formula, case, theory, remark, "monolayer thickness (from the uncoated surface's top atom to the molecules', not counting H) [Å]"
bare wurtzite ZnO(10-10), "ordered monolayer of the thiol C4H10S (R-SH → RS* + H*, R = butyl, H* on a surface anion), coverage 2.98 molecules nm⁻², 1 per surface cell", rev-vdW-DF2, this kind of calculation missed its lab check, 3.4
"Al2O3(0001) (α phase, clean surface)", "ordered monolayer of the sulfonic acid C4H10O3S (R-SO3H → RSO3* + H*, R = butyl, H* on a surface anion), coverage 3.41 molecules nm⁻², 2 per surface cell", rev-vdW-DF2, this kind of calculation missed its lab check, 6.6
bare anatase TiO2(101), "ordered monolayer of the phosphonic acid C4H11O3P (R-PO(OH)2 → RPO3H* + H*, R = butyl, H* on a surface anion), 3.45 molecules per nm², 2 per cell", rev-vdW-DF2, this kind of calculation missed its lab check, 5.8
unmodified copper (111), "ordered monolayer of the amine C6H7N (R-NH2 → RNH2*, R = phenyl), coverage 5.21 molecules nm⁻², 2 per surface cell", rev-vdW-DF2, this kind of calculation missed its lab check; not every molecule is bonded to the surface, 7.1